First-principles data

Formula & Space group & Method & Remark & Bulk resistivity at room temperature [μΩ cm] \\
\hline
WRh$_5$ & P$\bar{6}$2m, hexagonal & DFT-r2SCAN & - & 16.6 \\
Sc$_3$AlC & Cmmm, orthorhombic & DFT-PBEsol & doubtful & 75.9 \\
WZn & P2$_1$/m, monoclinic & DFT-PBEsol & - & 15.2 \\
Hf$_3$BC$_3$ & P4/mmm, tetragonal & DFT-PBEsol & - & 26.9 \\
Sc$_4$CS$_2$ & Cmmm, orthorhombic & DFT-PBEsol & - & 25.9 \\
Cu$_3$RhAl$_4$ & Cmmm, orthorhombic & DFT-PBEsol & - & 9.7 \\
TaPt$_2$ & Cmcm, orthorhombic & DFT-r2SCAN & - & 22.8 \\
Sc$_4$NSe$_3$ & Cmmm, orthorhombic & DFT-r2SCAN & - & 64.0 \\